Calculated properties

Crystal & Case & Theory & Remark & Result \\
\hline
slab model of the orthorhombic Pca21 HfO$_2$ (100) surface (free-standing, 5 cation layers) & polar axis along c, clean surfaces & one-shot HSE06 on r²SCAN+rVV10 orbitals and geometries & not checked against measurements & surface energy per unit area (mean of both faces) 1.5 J m⁻²; ΔE$_{tot}$ w.r.t. the bulk P21/c phase 550.3 meV per cation; bulk energy of the parent phase with respect to monoclinic P21/c bulk 71.9 meV per cation \\
unsupported ($\bar{1}$01) nanosheet comprising 6 cationic layers of m-Hf$_{0.5}$Zr$_{0.5}$O$_2$ (P21/c) & interleaved Hf and Zr atomic planes, adsorbate-free & LDA on r²SCAN+rVV10 geometries & not checked against measurements & surface energy per unit area (mean of both faces) 1.5 J m⁻²; ΔE$_{tot}$ w.r.t. the bulk P21/c phase 555.9 meV per cation; vacuum-level difference ΔE$_{vac}$ between the two sides (absolute value) 0.00 eV \\
unsupported ($\bar{1}$11) nanosheet comprising 6 cationic layers of m-ZrO$_2$ (P21/c) & 2 H$_2$O adsorbed on each surface per 44 Å² cell & PBEsol on r²SCAN+rVV10 geometries & the same calculation in r2SCAN+rVV10 missed its lab check & surface energy per unit area (mean of both faces, relative to the crystal and free H2O at 0 K) 0.2 J m⁻²; E$_{ads}$ per H$_2$O on the clean slab (negative if exothermic) -1.266 eV \\